Simulation summary

| formula | system | functional | remark | result |
|---|---|---|---|---|
| 6-cation-layer rutile (P42/mnm) TiO₂(110) slab in vacuum | p(2×1), clean surfaces, 1 Hf on Ti sites per 38 Å², dopants in the central layers | r²SCAN+rVV10 | not checked against measurements | mean effective coordination number (ECoN) of Hf 5.9; mean Hf bond distance 2.044 Å; average Bader effective charge of Hf 2.64 e; average change in bond vectors far from the dopants 0.01 Å |
| amorphous In-Ga-Zn oxide (In:Ga:Zn = 2:3:1) | 20 O atoms (those within 4 Å of the defect) at an O vacancy with one H 4.2 Å away (charge -1; as H on metal; the missing O was bonded to 2 In and 2 Ga; the metals nearest to the vacant site are In at 1.6 Å, Zn at 1.8 Å, Ga at 1.9 Å, Ga at 3.1 Å and Ga at 3.6 Å) | r²SCAN | not checked against measurements; a learned potential made the glass; it may ionize in a larger cell; metals trap two of the electrons, and in HSE06 such forms are almost never as stable as charge +1; without the cell's charged background, about 0.2 eV higher per unit of positive charge | mean O 1s ΔBE (initial state, same atoms, defective minus defect-free) -0.08 eV |
| clean (001) surface of AlAs in the c(4×4)β structure | neutral Zn atom on Al's site, lateral cell area of 1.28 nm² | HSE06-D3(BJ)//r²SCAN+rVV10 | r2SCAN+rVV10 missed its lab check; a carrier lies partly on the slab's underside; its electronic state is in doubt; may include the trapping of the dopant's carrier | E_seg (atomic layer 9 → 3, negative = favorable) -0.68 eV; layer-9-to-layer-5 segregation energy, counting atomic layers (negative means favourable) -0.16 eV; seventh-layer segregation energy relative to the ninth atomic layer (negative if favorable) -0.02 eV |
| elementary step RuCl₂* + H* → RuCl* + HCl* on Al/Ru-terminated RuAl(110) | - | RPBE//rev-vdW-DF2 | the barrier may be too low, as DFT didn't follow the whole path; the saddle is mainly another motion than the bond's breaking | activation energy relative to the separately adsorbed reactants 1.88 eV |